Computed values

Crystal & Space group & Case & Theory & Result & measured \\
\hline
orthorhombic Sc$_3$Sb$_2$Se & #71 & - & DFT-r2SCAN & a-axis length 4.049 Å; lattice parameter b 5.770 Å; lattice constant c 12.21 Å; theoretical density 5.325 g/cc; average nearest-neighbor distance 2.848 Å & - \\
tetragonal ScBa$_2$O$_3$F & #129 & -0.8% uniaxial strain along [001] & DFT-HSE06 & a-axis length 4.142 Å; lattice constant c 13.59 Å; theoretical density 5.508 g/cc; average nearest-neighbor distance 2.279 Å; min. O–1NN distance 1.986 Å; longest O bond length in the first coordination shell 2.091 Å & - \\
rhombohedral Ga$_2$B$_2$P$_3$Sb & #160 & - & DFT-PBEsol & a-axis length 3.646 Å; lattice constant c 36.14 Å; theoretical density 4.500 g/cc; average nearest-neighbor distance 2.113 Å & - \\
HfTi3Mo2Pt2 & I4mm & - & DFT-r2SCAN & a-axis length 4.549 Å; lattice constant c 12.55 Å; theoretical density 11.56 g/cc; average nearest-neighbor distance 2.734 Å; min. Ti–1NN distance 2.695 Å; longest Ti bond length in the first coordination shell 3.263 Å & - \\
InBiS2 & C2/m & - & DFT-PBEsol & a-axis length 16.92 Å; lattice parameter b 3.747 Å; lattice constant c 6.463 Å; theoretical density 6.337 g/cc; average nearest-neighbor distance 2.626 Å; conventional unit cell angle β 97.08 degrees & - \\
Ru2Al3 & P-3m1 & - & DFT-r2SCAN & a-axis length 4.188 Å; lattice constant c 5.044 Å; theoretical density 6.136 g/cc; average nearest-neighbor distance 2.495 Å & - \\
rhombohedral Al$_5$In$_2$As$_6$Sb & #160 & - & DFT-r2SCAN & a-axis length 4.137 Å; lattice constant c 71.48 Å; theoretical density 4.399 g/cc; average nearest-neighbor distance 2.504 Å & - \\
monoclinic TiZrTe$_4$ & #12 & - & rVV10 & a-axis length 14.97 Å; lattice parameter b 3.918 Å; lattice constant c 6.820 Å; theoretical density 6.043 g/cc; average nearest-neighbor distance 2.846 Å; conventional unit cell angle β 116.8 degrees & - \\
α-N & #205 & at 4.5 GPa & HSE06+D3 & a-axis length 4.916 Å; theoretical density 1.566 g/cc; average nearest-neighbor distance 1.100 Å; min. N–1NN distance 1.100 Å; longest N bond length in the first coordination shell 1.100 Å; (V − V$_0$)/V$_0$ -30.32 % & N2 (cubic, Pa-3) at ambient pressure: a = 5.66 Å (cryogenic solid), density 1.03 g/cm³ (20 K) \\
CaRuZn & Imma & - & DFT-r2SCAN & a-axis length 5.154 Å; lattice parameter b 5.453 Å; lattice constant c 7.674 Å; theoretical density 6.360 g/cc; average nearest-neighbor distance 2.770 Å & - \\
monoclinic TlCaSbBr$_2$Cl$_4$ & #5 & +1.5% uniaxial strain along [001] & DFT-r2SCAN & a-axis length 7.182 Å; lattice parameter b 12.22 Å; lattice constant c 7.054 Å; theoretical density 3.584 g/cc; average nearest-neighbor distance 2.771 Å; min. Sb–1NN distance 2.663 Å & - \\
rhombohedral TeS$_2$ & #166 & - & HSE06+D3 & a-axis length 3.770 Å; lattice constant c 18.46 Å; theoretical density 4.202 g/cc; average nearest-neighbor distance 2.653 Å; min. S–1NN distance 2.653 Å; longest S bond length in the first coordination shell 2.653 Å & - \\